Computed values

Task: estimate the rSCAN result for Ba2Si (Fm-3m, #225) (-0.75% biaxial strain in the (001) plane).
Answer: volume 42.6 Å³/atom

Q: What does PBEsol give for ordered Sn0.25Ge0.75 (P-6m2, #187) (-2% biaxial strain in the (0001) plane)?
A: The volume is 24.9 Å³/atom.